CdSe [P63mc] (wurtzite structure) was studied in RPBE, where its lattice constant a equals 4.446 Å and its lattice constant c equals 7.255 Å.
Within r²SCAN+rVV10, Na/In co-doped zinc-blende ZnO (4.17% Na and 4.17% In, as fractions of cation sites) (0 GPa, Zn44Na2In2O48 quasirandom supercell, single configuration) (remark: not checked against measurements) is found to have a lattice constant a of 4.574 Å.
Within DFT (LDA), rutile-type TiO2 with 2 substitutional La on the Ti sublattice and 1 vacancy on the O sublattice per 8-formula-unit cell (most stable candidate in the search, (101) layer of P1 symmetry locked in plane to the SnO2 lattice, rutile prototype axes) (remark: not checked against measurements; the rutile cell is probably only metastable; the rutile cell is partly reconstructed; for one orientation of the dopants; the film keeps a shear from its dopants' order) is found to have a lattice constant a of 4.978 Å, a lattice constant b of 4.737 Å and a lattice constant c of 3.146 Å.
Li/Si co-substituted GaN in the layered hexagonal phase, kept flat, with cation-site fractions of 2.08% and 4.17%, respectively (0 GPa, Ga45Si2LiN48 quasirandom supercell, single configuration) was studied in r²SCAN+rVV10 (remark: not checked against measurements), where its lattice constant a equals 3.292 Å and its lattice constant c equals 4.677 Å.
a perovskite (SrZrO3)_8 cell with Bi occupying 1 and Li occupying 1 of the Sr positions (configuration: lowest-energy found, stress: none, space group: Pm, axes: pseudocubic (a ≤ b ≤ c)) was studied in DFT-PBEsol (remark: not checked against measurements), where its lattice constant a equals 4.062 Å, its lattice constant b equals 4.076 Å, its lattice constant c equals 4.081 Å, its volume per formula unit equals 67.57 Å³, its mean bond angle at the anions that join octahedra equals 152.4 degrees and its largest deviation of a cell angle from 90° equals 0.9 degrees.
rock salt GaN with Mg on 4.17% of the cation sites and Ge on 4.17% of the cation sites (stress-free, one quasi-random Ga44Mg2Ge2N48 cell) was studied in DFT (LDA) (remark: not checked against measurements), where its lattice constant a equals 4.186 Å.
Hf-doped rocksalt Zn0.67Mg0.33O with Hf on 4.17% of cation sites and charge-compensating cation vacancies on 4.17% (0 GPa, Zn28Mg16Hf2O48 quasirandom supercell, single configuration) was studied in DFT-r2SCAN (remark: not checked against measurements), where its lattice constant a equals 4.264 Å.
Within DFT-r2SCAN, hexagonal InP [P63mc] (wurtzite-type crystal structure) is found to have a lattice constant a of 4.168 Å and a lattice constant c of 6.845 Å.